Crystal; System; Functional; Remark; Result
bare W(110); "reaction [C4H9S]* + MoF6 → F* + [C4H9S]MoF5* at a full inhibitor layer of butanethiol (bound by BuSH → C4H9S* + ½ H2; 6.1 per nm²), 1.48 nm² cell"; r²SCAN+rVV10; "not checked against measurements; the top may be a constrained point on the way into the layer"; saddle-point energy relative to the isolated reactants 0.37 eV
Cu(111) (clean surface); "reaction [C4H9S]* + Ru(C6H6)(chd) → [C4H9S]Ru(C6H6)* + chd (Ru(C6H6)(chd) = (benzene)(1,3-cyclohexadiene)ruthenium) at a full inhibitor layer of butanethiol (bound by BuSH → C4H9S* + ½ H2; 6.1 per nm²), lateral cell area: 1.48 nm²"; rev-vdW-DF2//r²SCAN+rVV10; "not checked against measurements; from a constrained structure, not a true saddle"; "saddle-point energy relative to the isolated reactants 7.82 eV; Ea from the adsorbed state 8.17 eV"
a-HfO₂ with an OH site density of 6.7 sites/nm²; "reaction O-H* + HfCp(OMe)3 → O-Hf(OMe)3* + CpH (HfCp(OMe)3 = (cyclopentadienyl)trimethoxohafnium) at a full inhibitor layer of (dimethylamino)trimethylsilane (bound by SiMe3(NMe2) + H* → SiC3H9* + C2H7N; 2.5 per nm²), less one molecule per cell,, lateral cell area: 1.19 nm²"; ωB97M-V//r²SCAN+rVV10; "not checked against measurements; one patch of a glass that a learned potential made"; "saddle-point energy relative to the isolated reactants -0.72 eV; Ea from the adsorbed state 1.05 eV; ΔETS = ETS(with inhibitor) − ETS(without inhibitor), best site on each surface 0.79 eV; adsorbed-product state energy with respect to the isolated reactants -2.60 eV; overall reaction energy, separated reactants to separated products -2.00 eV"
TiN (100), bare; "reaction [C8H17O3P]H* + Ru(EtCp)2 → [C8H17O3P]Ru(EtCp)* + EtCpH (Ru(EtCp)2 = bis(ethylcyclopentadienyl)ruthenium) at a full inhibitor layer of octylphosphonic acid (bound by OctPO3H2 → PC8H18O3* + ½ H2; 5.0 per nm²), less one molecule per cell,, lateral cell area: 1.78 nm²"; rev-vdW-DF2//r²SCAN+rVV10; "not checked against measurements; a lower path may exist; from a constrained structure, not a true saddle"; saddle-point energy relative to the isolated reactants 7.46 eV